Computed values

With r²SCAN+D3(BJ), we obtain for 4Hb-tantalum disulphide (#194) (+1% biaxial strain in the (0001) plane, other dimensions held) a frequency of the lowest Γ-point optical mode (negative values denote imaginary frequencies) of 18.86 1/cm. Calculations on ordered Ti₀.₅Zr₀.₅VN₂ (#156) with DFT-PBEsol yield a density of states within about 0.2 eV of the Fermi energy of 0.539 states/eV per atom, a Hill-averaged shear modulus GH of 69.09 GPa, a Young's modulus (Voigt–Reuss–Hill average) of 189.0 GPa, a C11 of 317.1 GPa, a C12 of 268.7 GPa and a C13 of 110.8 GPa. With WC, we obtain for AuLa₂ (#58) (on the lattice of La2Ir) a density of states within about 0.4 eV of the Fermi energy of 1.602 states/eV per atom. Calculations on ordered Mg₀.₄Cd₀.₂Zn₀.₄Se (#160) with DFT-PBEsol (remark: without LO-TO splitting) yield a highest phonon wavenumber at q = 0 (without LO–TO splitting) of 322 1/cm.